DFT results

formula; space group; theory; bulk elastic modulus [GPa]
orthorhombic CsSm2AgSe4; Cmcm, no. 63; r2SCAN; 44
trigonal CsScPt3; P-3m1, no. 164; r2SCAN+rVV10; 26
BaBe2N2; I4/mcm; r2SCAN; 105
monoclinic VSiO3; C2/c, no. 15; r2SCAN+U; 148
triclinic Bi2In3OF13; P-1, no. 2; r2SCAN+rVV10; 70
orthorhombic Zr3Si2AsSe3; Pmmn, no. 59; r2SCAN; 87
cubic Tl2Ce2O7; Fd-3m, no. 227; r2SCAN; 160
Cs2CaSnBr6; P21/c; r2SCAN+rVV10; 23